Crystal, Space group, Functional, Result
orthorhombic VBa2N3, "Cmcm, orthorhombic", DFT-r2SCAN, V quadrupolar coupling constant CQ (absolute value) 6.32 MHz; highest nuclear quadrupole resonance frequency of vanadium 1.34 MHz
SrMnNiP2, I-4m2, DFT-r2SCAN, unscreened free-electron (Drude) plasma energy 3.43 eV; minimum Drude plasma frequency over polarization directions 2.86 eV; ħω of the lowest plasmon 16.00 eV; total solar absorptance of an opaque surface 57 %; visible light transmittance of a 10 nm film 40 %; hyperbolic bandwidth 0.00 eV